First-principles data

[r²SCAN ΔSCF] GaAs, Mg at the Ga position paired with Si at the As position, charge 0, atom: Ga with 1 Si at 2.38 Å and 3 As at 2.45 to 2.51 Å, 2.4 Å from the defect (remark: such values missed their lab check, which had only other elements; one k-point can split like atoms by about 0.3 eV): initial-state term of ΔEB(Ga 2p) (defective minus perfect crystal) = -0.16 eV